Calculated properties

With Boltzmann transport at a constant relaxation time (r²SCAN's bands fitted to HSE06's, with spin-orbit coupling), we obtain for Pb2MgWO6 (R-3) (temperature: 600, bands: hse06, doping: 21) a thermopower at 600 K for hole doping of 10²¹ cm⁻³ within the constant scattering time approximation of 87 μV K⁻¹, a conductivity mass for p-type doping of 10²¹ cm⁻³ at 600 K of 0.86 m_0, a hole complexity factor at 600 K and p = 10²¹ cm⁻³ of 2.4, a p-type PF_max (600 K, τ = 10 fs) of 27.3 μW/(cm K²), a peak thermoelectric power factor (PF) for holes along the most favourable axis at 600 K with a constant relaxation time of 10 fs of 32.0 μW/(cm K²) and a ratio of the maximum p-type power factor along the best axis to the worst-axis power factor at the same carrier concentration and 600 K of 1.3.

Calculations on MnP-type PdGe (Pnma, no. 62) (wavelength: 633, thickness: 10) with DFT-PBEsol yield a volume-normalized absorption cross-section of a small spherical particle in water, averaged over λ = 700–1350 nm of 5.5 μm² per μm³ and an imaginary part of the interband dielectric function averaged over 800–2500 nm of 31.2.

With an independent-particle absorption spectrum (r²SCAN, shifted to HSE06's gap), we obtain for PaBO4 (I4_1/amd, no. 141) an ε∞ (IPA) of 4.53, a Δn(ω→0) in the IPA of 0.064, a static refractive index in the independent-particle approximation of 2.13, an optical birefringence at λ = 589 nm (provided ħω is below the direct bandgap) of 0.063, a sub-direct-gap refractive index n(589 nm) of 2.19 and a variation of the optical absorption onset with polarisation of 0.05 eV.

Calculations on stannite Cu2HgGeS4 (I-42m) with r²SCAN+rVV10, averaged at 300 K yield a direction-averaged hole mass of 0.79 m_0.

Calculations on HoCu3I6 (Pmn2_1, no. 31) with DFT (r2SCAN) (remark: without LO-TO splitting) yield a highest phonon wavenumber at q = 0 (without LO–TO splitting) of 193 1/cm.

With DFT (r2SCAN), we obtain for Tl3VO4 (P6_3, no. 173) a r2SCAN high-frequency relative permittivity of 4.55.

With PBE, for the best-conducting or the mean polarisation, we obtain for Ca2AuIn (Fm-3m) (wavelength: 633, thickness: 10) a lowest plasmon energy ħω_p (highest-conductivity or averaged polarization) of 10.12 eV.

Calculations on Ga3IrTeS2 (Cm, no. 8) with r²SCAN+rVV10 yield a magnetic moment of 0.00 μB per atom.